DFT results

W2MoAl8 (space group #12) by r²SCAN -> mean Bader charge on tungsten atoms -3.64 e, mean Bader charge on molybdenum atoms -2.35 e, mean Bader charge on aluminum atoms 1.20 e
TiFe2Ir (space group P4/mmm) by r²SCAN -> V/N 13 Å³ per atom
Ba3Rh4Zn4 (space group #217) by r²SCAN -> mean Bader atomic volume of barium 26.5 Å³, mean Bader atomic volume of rhodium 22.2 Å³, mean Bader atomic volume of zinc 19.1 Å³
Ta3MoFe2 (space group P4/mmm) by r²SCAN -> size of the spin moment per iron atom with spin-orbit interaction included 1.61 μ_B
C11H21AlO6 (space group #2) by r2SCAN+rVV10 -> mean Bader charge on aluminum atoms 2.47 e, mean Bader charge on hydrogen atoms 0.03 e, mean Bader charge on carbon atoms 0.40 e, mean Bader charge on oxygen atoms -1.23 e
Ca2TiPt3Ge4 (space group P-4m2) by r²SCAN -> imaginary part of the interband dielectric function at 0.5 eV 64, imaginary part of the interband dielectric function at 0.75 eV 38, imaginary part of the interband dielectric function at 1 eV 26, imaginary part of the interband dielectric function at 1.25 eV 21, imaginary part of the interband dielectric function at 1.5 eV 18, imaginary part of the interband dielectric function at 2 eV 21
C28H34CuN4O6 (space group P-1) by r2SCAN+rVV10 -> modulus of rigidity (G) 5.4 GPa, E-modulus 14.3 GPa, transverse contraction ratio 0.33, density ρ 1.46 g cm⁻³, bulk modulus 10.8 GPa, universal anisotropic index 4.8
C13H15N2O5PS (space group #2) by r2SCAN+rVV10 shifted to the HSE06 gap -> refractive index in the long-wavelength limit 1.76, electronic dielectric constant 3.08, refractive index at 589 nm 1.80, long-wavelength refractive-index anisotropy 0.290, birefringence at 589 nm 0.334, Abbe's number 22